Calculated properties

amorphous Ga-Zn oxide (Ga:Zn = 1:5), O atom (neighbours Ga at 1.79 Å (which has 4 O), Zn at 1.92 Å (3 O), Zn at 1.93 Å (4 O); 2.71 Å from the defect) at an O vacancy (charge 0; the missing O was bonded to 1 Ga and 2 Zn; nearest metals Ga at 1.6 Å, Zn at 1.6 Å, Zn at 1.7 Å, Zn at 3.2 Å and Ga at 3.3 Å), 1 eV broadening, energy scale calibrated to ZnO's measured peak / r2SCAN with half a core hole (remark: not checked against measurements; a learned potential made the glass) / maximum cross-section σ_max of the 1st of 2 O K-edge absorption peaks 1.30 Mb / absolute height of the 2nd of 2 peaks in the oxygen K-edge absorption spectrum 0.67 Mb
Ga2O3 in the amorphous phase, O atom (neighbours Ga at 1.79 Å (which has 4 O), Ga at 1.88 Å (5 O), Ga at 1.92 Å (6 O)), defect-free, quenched sample 5, 1 eV broadening, energy scale calibrated to ZnO's measured peak / r2SCAN with a full core hole (remark: not checked against measurements; a learned potential made the glass) / maximum cross-section σ_max of the 1st of 3 O K-edge absorption peaks 1.37 Mb / absolute height of the 2nd of 3 peaks in the oxygen K-edge absorption spectrum 0.88 Mb / O K-edge XANES peak cross-section (peak 3 of 3) 0.80 Mb